Simulation summary

PBEsol run on Pd1 Pt1 Si1 in P-43m, cubic (remark: doubtful: it includes the strain energy of another functional's geometry) finished: energy per atom referenced to the F-43m atomic arrangement = 11.20 meV/atom
AM05 run on Al1 La1 O6 Pb1 Ti1 in P4/nmm, tetragonal (remark: doubtful: it includes the strain energy of another functional's geometry) finished: energy per atom referenced to the F-43m atomic arrangement = 5.601 meV/atom
r²SCAN run on Cu1 Ga1 Si1 in P-43m, cubic (remark: doubtful: it includes the strain energy of another functional's geometry) finished: energy per atom referenced to the F-43m atomic arrangement = -13.86 meV/atom
PBE run on ordered Ba0.5Sr0.5Hf0.5Zr0.5O3 in P4/nmm, tetragonal (remark: doubtful: it includes the strain energy of another functional's geometry) finished: energy per atom referenced to the F-43m atomic arrangement = 0.600 meV/atom
PET-OMat-S (machine-learned potential) run on ordered In0.5Al0.5Sb in P-4m2, tetragonal finished: energy per atom referenced to the F-43m atomic arrangement = -6.401 meV/atom
PBEsol run on Bi1 Lu1 Pt1 in P4/nmm, tetragonal finished: energy per atom referenced to the F-43m atomic arrangement = 263.1 meV/atom
PBEsol run on K1 Nb1 O6 Sr1 Zr1 in P4_2/mmc, tetragonal finished: energy per atom referenced to the F-43m atomic arrangement = 7.857 meV/atom
PBEsol run on Au1 Li1 Sb1 in P-43m, cubic (remark: doubtful: it includes the strain energy of another functional's geometry) finished: energy per atom referenced to the F-43m atomic arrangement = 96.47 meV/atom